Calculated properties

Compound; Space group; System; Method; Remark; Result
IrPt(10-11) slab; R-3m; thickness t = 9.5 Å; MGGAC; -; work function φ 5.43 eV
Ir3Rh(0001) slab; P63/mmc; thickness t = 6.6 Å; LDA; doubtful: it includes the strain energy of another functional's geometry; surface formation energy 3.27 J m⁻²
Ga5AlN3P3; Cm; neutral vacancy on the Ga sublattice (next to 3 N and 1 P), 36-atom supercell, referenced to the pure elements; PET-OMAD-S (machine-learned potential); -; formation energy 4.14 eV
Al2C; P63/mmc; -; PET-OMAD-S (machine-learned potential); -; ΔHf 0.02 eV per atom
Bi3Sb3S4Te5; P1; Pb incorporated on the Bi sublattice (next to 3 S and 3 Te), substitution level 1/6; r²SCAN+D3(BJ); -; substitutional energy -0.02 eV
Ti2VMoC4; R3m; -; r²SCAN+SOC; doubtful: it includes the strain energy of another functional's geometry; ΔHf -0.67 eV per atom
Sc4SnBiN2; P-6m2; C incorporated on the N sublattice, substitution level 1/8; r2SCAN; -; substitutional energy 1.94 eV
ordered Hg0.4Zn0.6Se0.6Te0.4(010) slab; Cm; thickness t = 4.2 Å; HSE06; -; electron affinity χ 3.39 eV
CdO(0001) slab; P63/m; thickness t = 5.6 Å; vdW-DF2; -; electron affinity χ 5.16 eV
L12 TiPd3(311) slab; Pm-3m; thickness t = 4.7 Å; r2SCAN; -; work function φ 4.38 eV
Ba2YNbO6; Fm-3m; (110) surface, 8.9 Å film; r2SCAN; -; E_vac − E_VBM 5.50 eV
BaCoO3(100) slab; Cmcm; thickness t = 8.5 Å; HSE06; -; E_vac − E_VBM 6.18 eV
In4Al3P5Sb2; Cm; -; CAM-B3LYP; -; "computed largest spacing between adjacent energy levels near the Fermi level 3.622 eV; computed E_LUMO − E_HOMO 3.622 eV"
Rh3Al4; R-3m; neutral vacancy on the Al sublattice (13-fold site), supercell size: 28 atoms, chemical potential limit: Rh-rich; PBEsol; -; formation energy 1.79 eV
Ca2MgAsSb; Cmc21; -; LDA; doubtful: it includes the strain energy of another functional's geometry; ΔHf -1.05 eV per atom
AgCu2(110) slab; I4/mmm; thickness t = 9.6 Å; vdW-DF-C09; -; surface formation energy 1.78 J m⁻²
MgYSc; P4/nmm; -; SevenNet-l3i5 (machine-learned potential); -; V/N 27.2 Å^3/atom
omega-WB2; -; S incorporated on the B sublattice (site 3 of 3), substitution level 1/32; HSE06; -; density of states within about 0.4 eV of the Fermi energy 0.212 states/eV per atom
PtPd4Cu4; I4/mmm; (100) surface, 8.0 Å film; PBEsol; -; surface formation energy 1.87 J m⁻²
Sn3GeSi6; Cm; neutral Ge-on-Si antisite (site 1 of 6), 30-atom cell; HISS; -; "computed largest spacing between adjacent energy levels near the Fermi level 0.607 eV; computed E_LUMO − E_HOMO 0.607 eV"
InB5P3As3; Cm; neutral antisite In on the As sublattice (next to 2 B), 36-atom supercell, referenced to the pure elements; PET-MAD-S 1.6 (machine-learned potential); -; formation energy 1.50 eV
TiIrAu; C2/m; -; PBEsol; -; compression modulus 208 GPa
InGa4As2Sb3; I-4m2; (100) surface, 8.5 Å film; HISS; -; computed smallest direct gap 1.107 eV
CdCN2(11-20) slab; R-3m; thickness t = 15.9 Å; GAM; -; E_vac − E_VBM 4.87 eV